Crystal; System; Theory; Remark; Result
amorphous SiO2 surface bearing 4.1 OH groups per nm²; "H2O adsorbed on a full inhibitor layer of trimethoxy(propyl)silane (bound by Si(nPr)(OMe)3 + H* → SiC5H13O2* + CH4O; 2.8 per nm²), 1.45 nm² cell"; rev-vdW-DF2//r2SCAN+rVV10; "r2SCAN+rVV10 missed its lab check on layers' densities and losses; one patch of a glass that a learned potential made; the slab has a lower form"; molecular adsorption energy (negative if bound) -0.39 eV
F on O's site in amorphous InGaZnO4; at an O site originally bonded to Ga at 1.82 Å, In at 2.10 Å, In at 2.11 Å; DD-PBE0; "a learned potential made the glass; not checked against measurements; one site in one model; includes a lasting rearrangement of the glass"; transition level below conduction band (+1/-1) -0.48 eV
reaction CH* → C* + H* on Al/Sc-terminated Al3Sc(111) precovered with 14.6 N per nm²; 1.16 nm² cell; RPBE//rev-vdW-DF2; "not checked against measurements; the surface itself rearranges; the layer rearranges into a lower form than its reference; the layer rearranges into a higher form than its reference, and a lower one may exist; the layer has a lower arrangement that the search missed; may include a further rebuilding of the surface"; reaction energy (each species adsorbed separately) -1.06 eV
gas-phase reaction Ge(iPr)4 → Ge(iPr)3 + iPr; -; ωB97M(2)//PBE0-D3(BJ); -; bond dissociation enthalpy at 298 K 306.4 kJ/mol